Q: What does r²SCAN with HSE06 band edges give for a vacant oxygen site (VO) in Al2SrO4 (P2_1, No. 4) (2a (0.34, 0.5, 0.33)) (remark: further charges may be stable)?
A: The unpaired electrons (charge +2) is 0.00, the unpaired electrons (charge +1) is 1 and the unpaired electrons (charge 0) is 0.00.